Calculated properties

Mg2Ag8Sn (C2/m) by DFT (r2SCAN) => plasma frequency 6.43 eV, rms Fermi velocity 10.3 ×10⁵ m/s, resistivity times mean free path 12.9 ×10⁻¹⁶ Ω m², lowest plasma frequency 6.03 eV, highest plasma frequency 6.64 eV, resistivity times mean free path along best axis 12.2 ×10⁻¹⁶ Ω m²
orthorhombic Gd$_2$TiO$_5$ by DFT (r2SCAN) => electrons per atom (filled shells, O 2p) 4.9, band centre from the valence band top (filled shells, O 2p) -1.97 eV
monoclinic C$_{15}$H$_{18}$NOP (#4) by r²SCAN+rVV10 => calculated band gap 3.32 eV
cubic Sr$_2$GaTiO$_6$ (#225) by DFT (r2SCAN) => interband ε2 (0.5 eV) 7.1, interband ε2 (0.75 eV) 1.9, interband ε2 (1 eV) 0.74, interband ε2 (1.25 eV) 0.41, interband ε2 (1.5 eV) 0.30, interband ε2 (2 eV) 0.31
PdCu2Au2 (Cmc21) by DFT (r2SCAN) => colour CIELAB (L*) 82, colour CIELAB (a*) 0.00, colour CIELAB (b*) 5, colour CIELAB (C*) 5
orthorhombic ZrV$_2$P (#63) by DFT (r2SCAN) => net magnetic moment 0.00 μB per atom
Sr4Sb6O19 (I23) by DFT (r2SCAN) => electrons per atom (filled shells, Sb 5s) 0.7, band centre from the valence band top (filled shells, Sb 5s) -8.58 eV, electrons per atom (filled shells, Sb 5p) 1.1, band centre from the valence band top (filled shells, Sb 5p) -5.11 eV, electrons per atom (filled shells, O 2p) 5.1, band centre from the valence band top (filled shells, O 2p) -2.70 eV
Ti2AlSn (I-4m2) by DFT (r2SCAN) => interband ε2 (0.5 eV) 24, interband ε2 (0.75 eV) 26, interband ε2 (1 eV) 29, interband ε2 (1.25 eV) 29, interband ε2 (1.5 eV) 27, interband ε2 (2 eV) 20
orthorhombic KNiUTe$_3$ (#63) by r²SCAN+rVV10 => quadrupole coupling size (Ni) 19.3 MHz, highest NQR line (Ni) 10.5 MHz
orthorhombic Tl$_2$AgMnCl$_5$ (#36) by r²SCAN+U+rVV10 => volume 25.5 Å³ per atom
rhombohedral SrCaS$_2$ (#166) by r²SCAN+rVV10 => distance to the next valence band 0.00 eV
monoclinic Ba$_2$InAsO (#11) by r²SCAN+rVV10 => volume 28.6 Å³ per atom
monoclinic bismuth titanium niobate (#4) by r²SCAN shifted to the HSE06 gap with spin–orbit coupling => refractive index at 589 nm (nearly perpendicular to the ab plane) 2.47, refractive index at 589 nm (along b) 2.49, refractive index at 589 nm (at 5° from a) 2.54
monoclinic Rb$_2$NaCrO$_4$ (#4) by hybrid DFT (HSE06) => calculated least direct gap 2.54 eV
rhombohedral Zn$_2$TiWO$_6$ (#146) by r²SCAN+U => sizes of spin moments (with spin-orbit coupling, W) 0.89 μB
monoclinic Y$_4$SiAs$_2$S (#10) by DFT (r2SCAN) => states at the Fermi level per eV per atom of its element (Y 4d) 0.12, states at the Fermi level per eV per atom of its element (Si 3p) 0.24, states at the Fermi level per eV per atom of its element (As 4s) 0.001, states at the Fermi level per eV per atom of its element (As 4p) 0.074, states at the Fermi level per eV per atom of its element (S 3p) 0.017
triclinic (O$_2$)AuF$_6$ (#2) by r²SCAN+rVV10 => mean electron effective mass 12.00 electron masses
tetragonal KPt$_4$B$_4$ (#87) by DFT (r2SCAN) => absorption of a small sphere in water (400 to 700 nm) 14 μm²/μm³, absorption of a small sphere in water (700 to 1350 nm) 6.9 μm²/μm³
trigonal La$_2$HgI$_6$ (#162) by r²SCAN+rVV10 => field gradient Vzz (La) -1.70 ×10²¹ V/m², field gradient's asymmetry (La) 0.00, quadrupole coupling size (La) 8.48 MHz, highest NQR line (La) 1.82 MHz, field gradient Vzz (I) -9.71 ×10²¹ V/m², field gradient's asymmetry (I) 0.16
monoclinic V$_2$WPt$_8$ (#12) by DFT (r2SCAN) => formation energy -0.43 eV per atom
tetragonal ScCoBN (#129) by DFT (r2SCAN) => plasma frequency 3.16 eV, rms Fermi velocity 3.96 ×10⁵ m/s, resistivity times mean free path 21.0 ×10⁻¹⁶ Ω m², lowest plasma frequency 2.95 eV, highest plasma frequency 3.26 eV, resistivity times mean free path along best axis 18.6 ×10⁻¹⁶ Ω m²
tetragonal Y$_4$CoCu$_3$ (#123) by DFT (r2SCAN) => elastic constant (C11) 125 GPa, elastic constant (C12) 45.8 GPa, elastic constant (C13) 48.3 GPa, elastic constant (C33) 126 GPa, elastic constant (C44) 37.3 GPa, elastic constant (C66) 37.7 GPa
Sr3Mg2Ag7 (R-3m) by DFT (r2SCAN) => reflectance (450 nm) 75 %, reflectance (550 nm) 79 %, reflectance (633 nm) 82 %, reflectance (650 nm) 82 %
Rh2IrGe4 (C2/m) by DFT (r2SCAN) => shear modulus 57.9 GPa, Young's modulus 152 GPa, Poisson ratio 0.31, density 9.43 g/cm³, hydrostatic bulk modulus 131 GPa, universal anisotropy index 1.0
tetragonal Sc$_2$Mg$_2$Pd (#139) by DFT (r2SCAN) => permittivity at 633 nm (ε1) -8.7, permittivity at 633 nm (ε2) 15
Ti2PdIn (P21/m) by DFT (r2SCAN) => log moment slope with log volume 0.56, hydrostatic bulk modulus 126 GPa
orthorhombic Y$_6$Ga$_2$Al (#71) by DFT (r2SCAN) => colour CIELAB (L*) 77, colour CIELAB (a*) 1, colour CIELAB (b*) 4, colour CIELAB (C*) 4
PdMo(NH3)4O4 (I41/amd) by r²SCAN+rVV10 => mean electron effective mass 1.30 electron masses
tetragonal Ti$_3$Pd$_2$Zn (#99) by DFT (r2SCAN) => electrons per atom (filled shells, Ti 3d) 2.9, band centre from the Fermi level (filled shells, Ti 3d) -1.54 eV, electrons per atom (filled shells, Pd 4d) 9.3, band centre from the Fermi level (filled shells, Pd 4d) -3.82 eV, electrons per atom (filled shells, Zn 3d) 9.9, band centre from the Fermi level (filled shells, Zn 3d) -7.47 eV
K3Tb3HfS8 (R-3m) by r²SCAN+rVV10 shifted to the HSE06 gap (remark: 4f levels left out) => onset of direct absorption at 1 per μm 3.41 eV, calculated onset above band gap 0.58 eV, onset of direct absorption at 10 per μm 3.77 eV, direct absorption at 589 nm 0.00 per μm, efficiency of an ideal solar cell 0.5 μm thick by direct absorption 2.1 %
Ba3Fe2HfO8 (P-3m1) by r²SCAN+U => net magnetic moment 0.00 μB per atom
orthorhombic La$_2$PdAs (#63) by r²SCAN+rVV10 => mean Bader basin volume (La) 23.7 Å³, mean Bader basin volume (Pd) 29.1 Å³, mean Bader basin volume (As) 34.1 Å³